DFT results

- the gas-phase reaction Al(CH3CH(CH3)O)(CH3)2 + Si(O)(OSiH3)3 → Al(CH3CH(CH2)O)(CH3)2 + Si(OH)(OSiH3)3, second reactant: a molecular model of a non-bridging oxygen, which is an Si-O radical; surface modeled: silica: r2SCAN-D4//ωB97X-D3(BJ) (remark: not checked against measurements; the pair has a much lower bound form, so the molecule may stay on the site instead) enthalpy change from reactants to products at 298 K -82.2 kJ mol⁻¹